{"compound": "Al(Me-amd)I2 adsorbed on Al/Cu-terminated θ-CuAl2(101)", "system": "Me-amd: N,N'-dimethylacetamidinate", "method": "rev-vdW-DF2", "remark": "this method missed its lab check on binding energies", "adsorption Gibbs free energy ΔG_ads(T, p) at T = 200 °C and p = 10 Pa, harmonic approximation [eV]": -0.15, "adsorption Gibbs free energy ΔG_ads(T, p) at T = 300 °C and p = 10 Pa, harmonic approximation [eV]": 0.17, "adsorption Gibbs free energy ΔG_ads(T, p) at T = 400 °C and p = 10 Pa, harmonic approximation [eV]": 0.48}
{"compound": "Al(N(CH3)2)2(dmap) adsorbed on Al/Cu-terminated η2-CuAl(001) (axes b < c < a)", "system": "dmap: 1-dimethylamino-2-propoxide", "method": "r2SCAN+rVV10//rev-vdW-DF2", "remark": "the same calculation in rev-vdW-DF2 missed its lab check on binding energies", "adsorption Gibbs free energy ΔG_ads(T, p) at T = 200 °C and p = 10 Pa, harmonic approximation [eV]": -1.92, "adsorption Gibbs free energy ΔG_ads(T, p) at T = 300 °C and p = 10 Pa, harmonic approximation [eV]": -1.55, "adsorption Gibbs free energy ΔG_ads(T, p) at T = 400 °C and p = 10 Pa, harmonic approximation [eV]": -1.19}